DFT results

## amorphous 83.7ZrO₂–16.3Nb₂O₅ (mol%)
r²SCAN+rVV10 results
remark: a learned potential made the glass
density: 5.330 g/cm³
elastic modulus: 124 GPa
average cation coordination: 6.39
mean bond length ⟨d⟩: 2.094 angstrom
formation energy: -3.42 eV atom⁻¹

## amorphous Ge₁₆Se₅₄S₃₀
r²SCAN+rVV10 results
remark: a learned potential made the glass
density: 3.532 g/cm³
elastic modulus: 11.4 GPa
average number of nearest neighbors per atom: 2.32
mean bond length ⟨d⟩: 2.296 angstrom
formation energy: -0.0668 eV atom⁻¹

## amorphous Al77Hf17Sr6 oxide
r²SCAN+rVV10 results
remark: a learned potential made the glass
density: 4.658 g/cm³
elastic modulus: 144 GPa
average cation coordination: 5.05
mean bond length ⟨d⟩: 1.938 angstrom
formation energy: -3.33 eV atom⁻¹

## amorphous Si71P23Al6 oxide
r²SCAN+rVV10 results
remark: a learned potential made the glass
density: 2.299 g/cm³
elastic modulus: 58.2 GPa
average cation coordination: 4.02
mean bond length ⟨d⟩: 1.612 angstrom
formation energy: -2.79 eV atom⁻¹

## amorphous Hf₀.₉Al₀.₁O₀.₈₇₆N₀.₇₁₆
r²SCAN+rVV10 results
remark: a learned potential made the glass
density: 9.443 g/cm³
elastic modulus: 162 GPa
average cation coordination: 5.73
mean bond length ⟨d⟩: 2.111 angstrom
formation energy: -2.73 eV atom⁻¹

## amorphous Ga₁₅Se₈₅
r²SCAN+rVV10 results
remark: a learned potential made the glass
density: 4.398 g/cm³
elastic modulus: 17.4 GPa
average number of nearest neighbors per atom: 2.42
mean bond length ⟨d⟩: 2.394 angstrom
formation energy: -0.153 eV atom⁻¹

## amorphous Si₀.₆₂Zr₀.₂₂Ca₀.₁₆O₀.₆₄₉N₀.₇₉₄
r²SCAN+rVV10 results
remark: a learned potential made the glass
density: 3.547 g/cm³
elastic modulus: 137 GPa
average cation coordination: 4.78
mean bond length ⟨d⟩: 1.997 angstrom
formation energy: -2.11 eV atom⁻¹

## amorphous Y37Ti31Hf19Si13 oxide
r²SCAN+rVV10 results
remark: a learned potential made the glass
density: 5.287 g/cm³
elastic modulus: 119 GPa
average cation coordination: 5.91
mean bond length ⟨d⟩: 2.102 angstrom
formation energy: -3.57 eV atom⁻¹

## amorphous Ti₅₁Co₂₄Cu₁₈B₇
r²SCAN results
remark: a learned potential made the glass
density: 6.223 g/cm³
average number of nearest neighbors per atom: 12.2
mean bond length ⟨d⟩: 2.681 angstrom
formation energy: -0.118 eV atom⁻¹

## amorphous 84.4TiO₂–15.6Ta₂O₅ (mol%)
r²SCAN+rVV10 results
remark: a learned potential made the glass
density: 5.240 g/cm³
elastic modulus: 117 GPa
average cation coordination: 5.65
mean bond length ⟨d⟩: 1.950 angstrom
formation energy: -3.21 eV atom⁻¹

## amorphous Zr₀.₅₅Al₀.₂₅Si₀.₂O₁.₁₈₄N₀.₄₆₁
r²SCAN+rVV10 results
remark: a learned potential made the glass
density: 4.513 g/cm³
elastic modulus: 139 GPa
average cation coordination: 5.28
mean bond length ⟨d⟩: 2.011 angstrom
formation energy: -2.81 eV atom⁻¹

## amorphous Si44Ta32Zr24 oxide
r²SCAN+rVV10 results
remark: a learned potential made the glass
density: 4.690 g/cm³
elastic modulus: 79.3 GPa
average cation coordination: 4.96
mean bond length ⟨d⟩: 1.872 angstrom
formation energy: -3.12 eV atom⁻¹

## amorphous 61.1ZnO–26.4Ga₂O₃–12.5In₂O₃ (mol%)
r²SCAN+rVV10 results
remark: a learned potential made the glass
density: 5.653 g/cm³
elastic modulus: 97.9 GPa
average cation coordination: 4.52
mean bond length ⟨d⟩: 1.982 angstrom
formation energy: -1.78 eV atom⁻¹

## amorphous Ge₁₅As₇Se₇₈
r²SCAN+rVV10 results
remark: a learned potential made the glass
density: 4.198 g/cm³
elastic modulus: 12.6 GPa
average number of nearest neighbors per atom: 2.37
mean bond length ⟨d⟩: 2.382 angstrom
formation energy: -0.0683 eV atom⁻¹

## amorphous Si₁₀Ge₆Te₄₉Se₃₅
r²SCAN+rVV10 results
remark: a learned potential made the glass
density: 4.783 g/cm³
elastic modulus: 16.2 GPa
average number of nearest neighbors per atom: 2.40
mean bond length ⟨d⟩: 2.543 angstrom
formation energy: -0.0815 eV atom⁻¹

## amorphous La₀.₄₈Si₀.₄₇Ti₀.₀₅O₁.₅₀₉N₀.₁₆₈
a learned potential results
density: 4.635 g/cm³
total atomic number density: 68.70 atoms/nm³
mean coordination of the cations: 5.672

## amorphous Ni₅₄Al₃₀B₁₆
r²SCAN results
remark: a learned potential made the glass
density: 6.371 g/cm³
average number of nearest neighbors per atom: 11.9
mean bond length ⟨d⟩: 2.469 angstrom
formation energy: -0.365 eV atom⁻¹

## amorphous Ge₂₅Se₄₆S₂₉
r²SCAN+rVV10 results
remark: a learned potential made the glass
density: 3.543 g/cm³
elastic modulus: 13.5 GPa
average number of nearest neighbors per atom: 2.50
formation energy: -0.159 eV atom⁻¹

## amorphous Si₃₃Ge₁₇S₅₀
r²SCAN+rVV10 results
remark: a learned potential made the glass
density: 2.416 g/cm³
elastic modulus: 25.7 GPa
average number of nearest neighbors per atom: 2.96
mean bond length ⟨d⟩: 2.249 angstrom
formation energy: -0.360 eV atom⁻¹

## amorphous 67.5SiO₂–24.5Y₂O₃–7.9P₂O₅ (mol%)
r²SCAN+rVV10 results
remark: a learned potential made the glass
density: 3.498 g/cm³
elastic modulus: 83.6 GPa
average cation coordination: 4.96
mean bond length ⟨d⟩: 1.962 angstrom
formation energy: -3.24 eV atom⁻¹

## amorphous Fe₆₈Zr₂₀Co₁₂
r²SCAN results
remark: a learned potential made the glass
density: 7.540 g/cm³
average number of nearest neighbors per atom: 12.6
mean bond length ⟨d⟩: 2.710 angstrom
formation energy: 0.0284 eV atom⁻¹

## amorphous Y54Si27Ti12Hf7 oxide
r²SCAN+rVV10 results
remark: a learned potential made the glass
density: 4.723 g/cm³
elastic modulus: 112 GPa
average cation coordination: 5.82
mean bond length ⟨d⟩: 2.132 angstrom
formation energy: -3.58 eV atom⁻¹

## amorphous Al50Ba50 oxide
r²SCAN+rVV10 results
remark: a learned potential made the glass
density: 4.454 g/cm³
elastic modulus: 57.4 GPa
average cation coordination: 5.42
mean bond length ⟨d⟩: 2.405 angstrom
formation energy: -3.18 eV atom⁻¹

## amorphous Hf87La13 oxide
r²SCAN+rVV10 results
remark: a learned potential made the glass
density: 9.085 g/cm³
elastic modulus: 138 GPa
average cation coordination: 6.63
mean bond length ⟨d⟩: 2.171 angstrom
formation energy: -3.76 eV atom⁻¹